{"compound": "clean adatom-covered Ge(111)-(2×2) surface", "system": "reaction Si3H8(g) → SiH(SiH3)2* + H* (dissociative adsorption; SiH(SiH3)2 goes to the Ge rest atom and H to the Ge adatom) at an adatom and the nearest rest atom (bare Ge and bare Ge), 1.66 nm² cell", "method": "transition-state theory on rev-vdW-DF2//r²SCAN+rVV10", "remark": "r2SCAN+rVV10 missed its lab check on barriers", "log10 k_ads→TS (k in s⁻¹) at 300 °C": 5.8, "log10 k_ads→TS (k in s⁻¹) at 400 °C": 6.8, "log10 k_ads→TS (k in s⁻¹) at 500 °C": 7.5}
{"compound": "β-Si3N4(0001) slab with 6.0 NH2 and 6.0 NH surface sites per nm²", "system": "reaction N-Ti(NMe2)3* + N2H4 → N-Ti(NMe2)2(NHNH2)* + HNMe2 (co-reactant's ligand exchange; following N-H* + Ti(NMe2)4 → N-Ti(NMe2)3* + HNMe2; the grafted Ti is bonded to one NH of the surface), 1.50 nm² cell", "method": "transition-state theory on HSE06-D3(BJ)//r²SCAN+rVV10", "remark": "r2SCAN+rVV10 missed its lab check on barriers", "log10 surface reaction rate constant (s⁻¹, from the adsorbed state, 300 °C)": 5.8, "log10 surface reaction rate constant (s⁻¹, from the adsorbed state, 400 °C)": 6.9}
{"compound": "amorphous SiO2 with 4.1 OH per nm²", "system": "reaction O-H* + O-TiBr3* → (O)2TiBr2* + HBr (later ligand exchange; following O-H* + TiBr4 → O-TiBr3* + HBr; the grafted Ti is bonded to one O and one OH of the surface), 1.45 nm² cell", "method": "transition-state theory on ωB97M-V//r²SCAN+rVV10 with a CCSD(T) cluster correction", "remark": "r2SCAN+rVV10 missed its lab check on barriers; one patch of a glass that a learned potential made", "log10[k(100 °C)/s⁻¹]": 3.4, "log10[k(200 °C)/s⁻¹]": 5.2, "log10[k(300 °C)/s⁻¹]": 6.4, "log10[k(400 °C)/s⁻¹]": 7.2}